Relaxed structures from a DFT study of the reaction C2H2* → 2 CH* on Si-terminated Mo3Si(110) precovered with 11.8 N per nm²

They can include metastable forms and reference structures, such as a clean host or a free molecule. Learned potentials proposed many of the starting structures, and made any amorphous part.

A slab (Mo48N16Si24), relaxed in rev-vdW-DF2 with the first 32 atoms held:
88
Lattice="11.9807 0 0 -3.9936 11.2955 0 0 0 22.5" pbc="T T F"
Si 5.99 0 6
Si 9.984 1.412 6
Si 1.997 2.824 6
Si 5.99 4.236 6
Si -1.997 5.648 6
Si 1.997 7.06 6
Si 5.99 8.472 6
Si -1.997 9.884 6
Mo 0.499 0.706 6.865
Mo 3.494 0.706 6.865
Mo -0.499 3.53 6.865
Mo 8.486 3.53 6.865
Mo 4.493 6.354 6.865
Mo 7.488 6.354 6.865
Mo 0.499 9.178 6.865
Mo 3.494 9.178 6.865
Mo 7.987 0.706 7.729
Mo 5.99 2.118 7.729
Mo 3.994 3.53 7.729
Mo 1.997 4.942 7.729
Mo 0 6.354 7.729
Mo -1.997 7.766 7.729
Mo 7.987 9.178 7.729
Mo 5.99 10.589 7.729
Mo 1.498 2.118 8.594
Mo 10.483 2.118 8.594
Mo 6.489 4.942 8.594
Mo 9.485 4.942 8.594
Mo 2.496 7.766 8.594
Mo 5.491 7.766 8.594
Mo -1.498 10.589 8.594
Mo 1.498 10.589 8.594
Si 0.023 0.015 9.398
Si 4.03 1.457 9.442
Si 7.99 2.768 9.423
Si -0.052 4.249 9.438
Si 3.951 5.634 9.448
Si 7.971 7.05 9.395
Si 0.005 8.476 9.434
Si 4.012 9.862 9.425
Mo 6.607 0.736 10.35
Mo 5.498 3.495 10.34
Mo 1.419 6.306 10.296
Mo 9.518 0.514 10.426
Mo 2.514 3.589 10.355
Mo -1.422 6.411 10.365
Mo -2.402 8.976 10.458
Mo 6.778 9.189 10.453
Mo 7.942 4.959 11.012
Mo 1.992 0.797 11.066
Mo -0.015 2.197 11.098
Mo 9.835 3.43 11.056
Mo 5.872 6.343 11.086
Mo 1.947 9.213 11.101
Mo 0.011 10.692 11.097
Mo 3.864 7.757 11.16
N 8.295 9.426 11.942
N 5.99 10.345 11.882
N -2.031 7.457 11.956
Mo 0.24 4.938 12.1
Mo 4.441 2.256 12.165
Mo 3.407 4.985 12.166
Mo 7.511 2.165 12.277
Mo 4.156 10.378 12.373
Mo 7.949 7.533 12.485
Mo 7.638 11.235 12.535
Mo -0.397 8.329 12.552
Si 1.775 6.948 12.739
Si 5.898 0.008 12.76
Si 1.873 2.375 13.074
Si 6.528 4.665 13.09
N 4.215 8.518 13.094
N 0.29 3.111 13.199
N 9.372 3.069 13.225
Si 9.756 4.831 13.248
N 8.12 5.468 13.167
N 5.189 5.765 13.223
N 4.359 0.425 13.319
N 1.634 0.585 13.295
Si 10.806 2.176 13.433
N 6.168 3.034 13.4
Si 5.492 7.471 13.418
Si -1.054 10.777 13.445
N 3.223 3.342 13.462
N 7.418 0.359 13.559
N 7.007 7.938 13.995
N 10.912 0.627 14.077
N -0.912 9.2 14.066
